DFT results

We ran rev-vdW-DF2//r2SCAN+rVV10 on the etch step (*O)3SiF + HF(g) → (*O)2SiF2 + *OH (HF breaking the Si-O back bond, with a neighbouring group of the surface as the proton's relay) on a-SiO2 slab carrying 1.4 free OH per nm² of surface (at the Si that starts bonded to F at 1.58, O at 1.63, O at 1.63 and O at 1.65 Å, whose 1.63 Å bond breaks, 1.45 nm² cell) (remark: not checked against measurements; one patch of a glass that a learned potential made; one site of one small amorphous model; other bonds change too; the surface is metastable, as it has a lower form) and found that its reaction energy from separated reactants to product is -1.11 eV.